Simulation summary

| formula | space group | functional | density [g/cm³] | energy above competing phases [meV/atom] | cohesive energy [eV/atom] | measured |
|---|---|---|---|---|---|---|
| tetragonal calcium tetrahydroborate (Ca(BH4)2) | P-4m2 | DFT (r2SCAN) | 1.17 | 20 | 3.40 | Ca(BH4)2 (phase not stated): density = 1.069 g/cm³ |